{"formula": "H-terminated 4H-SiC(0001) (one H per surface Si)", "case": "surface Si atom (bonded to 3 C, and to Mo of the adsorbate; level with the adsorbate-free surface's top heavy atom) beside the adsorbed product of the step Si-H* + MoO2Cl2 → Si-MoO2Cl* + HCl, areal coverage of 1.02 per square nanometer", "xc": "r2SCAN on r2SCAN+rVV10 geometries", "remark": "the product may have lower forms", "Bader charge on Si in the ground state [e]": 1.99, "Bader charge on Si in the core-hole state, including the charge of the hole [e]": 1.02}
{"formula": "amorphous In-Ga-Zn oxide (In:Ga:Zn = 1:1:4)", "case": "O atom (bonded to 1 Ga and 2 Zn; to 1 In, 1 Ga and 2 Zn without the defect; 3.85 Å from the defect) at an O vacancy holding two H (charge +2; as one H on metal and a hydroxyl; the missing O was bonded to 4 Zn; nearest metals Zn at 2.0 Å, Zn at 2.3 Å, Zn at 2.3 Å, Zn at 2.3 Å and Zn at 3.5 Å)", "xc": "HSE06 on r2SCAN geometries", "remark": "such values missed their lab check; a learned potential made the glass", "C_Q (e²qQ/h) of ¹⁷O [MHz]": 2.28}